Calculated properties

With HSE06, we obtain for beta-Ta2N a D(E) averaged from about 0.4 eV below to about 0.4 eV above E_F of 0.273 states/eV per atom.
With HISS, we obtain for P replacing N (PN) in SrIrBN (space group P4/nmm) (substituted fraction x = 1/8) a D(E) averaged from about 0.4 eV below to about 0.4 eV above E_F of 0.303 states/eV per atom.
Calculations on a neutral Al-on-Au antisite defect (AlAu) (next to 2 Al and 10 Au) in Au5Al (space group P-62m) (36 atoms per supercell) with r²SCAN yield a D(E) averaged from about 0.4 eV below to about 0.4 eV above E_F of 0.288 states/eV per atom.
With r²SCAN+rVV10, we obtain for a neutral La vacancy (VLa) (12-fold site) in La2Ni3Ga2 (space group P21/m) (28 atoms per supercell) a D(E) averaged from about 0.4 eV below to about 0.4 eV above E_F of 0.607 states/eV per atom.
Calculations on a neutral native Ba interstitial (Ba_i) in ordered BaMg0.5Zn1.5Ga2 (space group P-4m2) (30 atoms per supercell) with r²SCAN+SOC yield a D(E) averaged from about 0.4 eV below to about 0.4 eV above E_F of 0.407 states/eV per atom.
With TM, we obtain for a neutral Pd vacancy (VPd) (site 3 of 7) in Pd13Ag3 (space group Amm2) (32 atoms per supercell) a D(E) averaged from about 0.4 eV below to about 0.4 eV above E_F of 1.386 states/eV per atom.
With rMS-RPBEl, we obtain for ordered Sn0.5Ge0.125Si0.375 (space group R3m) a D(E) averaged from about 0.4 eV below to about 0.4 eV above E_F of 0.207 states/eV per atom.
Calculations on Rh replacing Ir (RhIr) in Ca2La2Ir (space group P2/m) (substituted fraction x = 1/6) with v2-sregTM yield a D(E) averaged from about 0.4 eV below to about 0.4 eV above E_F of 0.973 states/eV per atom.
Calculations on Pt5Ag7 (space group Pm) with HSE12s yield a D(E) averaged from about 0.4 eV below to about 0.4 eV above E_F of 0.319 states/eV per atom.
Calculations on K3MoSe4 (space group I-43m) with r²SCAN yield a D(E) averaged from about 0.4 eV below to about 0.4 eV above E_F of 0.307 states/eV per atom, a spin polarization near E_F of 95.64 % and a maximum local spin moment of 0.856 μ_B.
Calculations on ordered Ga0.5Al0.5As (space group P-3m1) with r²SCAN+SOC yield a D(E) averaged from about 0.4 eV below to about 0.4 eV above E_F of 0.315 states/eV per atom.
Calculations on a neutral Sc-on-Cu antisite defect (ScCu) in ScHfCuGa (space group F-43m) (32 atoms per supercell) with r²SCAN yield a D(E) averaged from about 0.4 eV below to about 0.4 eV above E_F of 0.593 states/eV per atom, a spin polarization near E_F of 10.81 %, a net μ_spin per cell of 9.201 μ_B and a maximum local spin moment of 0.932 μ_B.
Calculations on a neutral Zn-on-Au antisite defect (ZnAu) (next to 1 Zn) in Ba6PtAu2Zn (space group R3) (30 atoms per supercell) with r²SCAN+SOC yield a D(E) averaged from about 0.4 eV below to about 0.4 eV above E_F of 0.833 states/eV per atom.
With HSE06, we obtain for a neutral Ag-on-Ca antisite (20-fold site) in Ca3Ag7Zn2 (space group C2/m) (36-atom cell) a D(E) averaged from about 0.4 eV below to about 0.4 eV above E_F of 0.384 states/eV per atom.
Calculations on a neutral Ba-on-Ca antisite (next to 12 Al, 3 Ba and 1 Ca) in BaCa3Al8 (space group R3m) (48-atom cell) with rVV10 yield a D(E) averaged from about 0.4 eV below to about 0.4 eV above E_F of 0.519 states/eV per atom.
Calculations on Zn substituting for Al in NbNi2Al (space group P63/mmc) (1 in 8) with OFR2 (remark: doubtful: the average over energy may be far from the value at the Fermi level itself, and can even change the other way) yield a D(E) averaged from about 0.4 eV below to about 0.4 eV above E_F of 0.569 states/eV per atom.
With PBEsol, we obtain for Zr replacing Ta (ZrTa) in HfTa2Nb2C5 (space group R-3m) (substituted fraction x = 1/8) a D(E) averaged from about 0.4 eV below to about 0.4 eV above E_F of 0.295 states/eV per atom.
Calculations on α-Po with r²SCAN+SOC yield a D(E) averaged from about 0.4 eV below to about 0.4 eV above E_F of 0.592 states/eV per atom.
With SOGGA, we obtain for TaSiC2 (space group R3m) a D(E) averaged from about 0.4 eV below to about 0.4 eV above E_F of 0.310 states/eV per atom.
Calculations on Au substituting for Mo in MoP2 (space group Cmc21) (1 in 12) with HSE06 yield a D(E) averaged from about 0.4 eV below to about 0.4 eV above E_F of 0.120 states/eV per atom.
With HSE06, we obtain for a neutral Al vacancy in AuCu2AlS4 (space group I-42m) (32-atom cell) a D(E) averaged from about 0.4 eV below to about 0.4 eV above E_F of 0.513 states/eV per atom.
With HSE06, we obtain for Ni replacing Pd (NiPd) (next to 2 Bi, 2 Mn and 8 Pd) in MnPd6Bi (space group P4/mmm) (substituted fraction x = 1/24) a D(E) averaged from about 0.4 eV below to about 0.4 eV above E_F of 0.362 states/eV per atom, a spin polarization near E_F of -7.08 %, a net μ_spin per cell of 20.29 μ_B and a maximum local spin moment of 4.503 μ_B.
Calculations on Sn substituting for Co (6-fold site) in Ti4Co7Ge6 (space group Im-3m) (1 in 14) with LDA yield a D(E) averaged from about 0.4 eV below to about 0.4 eV above E_F of 0.928 states/eV per atom and a maximum local spin moment of 0.002 μ_B.
With PBEsol, we obtain for a neutral vanadium vacancy (Vac_V) in ZrVMn4 (space group F-43m) (24 atoms per supercell) a D(E) averaged from about 0.4 eV below to about 0.4 eV above E_F of 1.450 states/eV per atom, a spin polarization near E_F of 7.89 %, a net μ_spin per cell of 5.058 μ_B and a maximum local spin moment of 0.403 μ_B.
With r²SCAN+rVV10, we obtain for IrNiSe4 (space group C2/m) a D(E) averaged from about 0.4 eV below to about 0.4 eV above E_F of 0.416 states/eV per atom.
With PBEsol, we obtain for a neutral Ca vacancy (VCa) (next to 2 Au, 6 Ca and 6 Pt) in Ca6Pt5Au (space group Immm) (24 atoms per supercell) a D(E) averaged from about 0.4 eV below to about 0.4 eV above E_F of 0.329 states/eV per atom.
Calculations on WC-type ZrTe with r²SCAN yield a D(E) averaged from about 0.4 eV below to about 0.4 eV above E_F of 0.224 states/eV per atom.
With r²SCAN, we obtain for Bi substituting for Sn in Rh4Zn2SnSi (space group P4/mmm) (1 in 4) a D(E) averaged from about 0.4 eV below to about 0.4 eV above E_F of 0.315 states/eV per atom.
Calculations on InGa2NAs2 (space group Imm2) with AM05 yield a D(E) averaged from about 0.4 eV below to about 0.4 eV above E_F of 0.094 states/eV per atom.
Calculations on Cl replacing Se (ClSe) in Sc2CuSe4 (space group I41/amd) (substituted fraction x = 1/16) with PBEsol yield a D(E) averaged from about 0.4 eV below to about 0.4 eV above E_F of 0.418 states/eV per atom.
Calculations on a neutral Au-on-Ni antisite defect (AuNi) in Ni4AuGa3 (space group P4/mmm) (32 atoms per supercell) with r²SCAN+rVV10 yield a D(E) averaged from about 0.4 eV below to about 0.4 eV above E_F of 0.465 states/eV per atom.
With SG4, we obtain for Hf substituting for Zr in Zr2Ti3Ir (space group R-3m) (1 in 8) a D(E) averaged from about 0.4 eV below to about 0.4 eV above E_F of 1.149 states/eV per atom.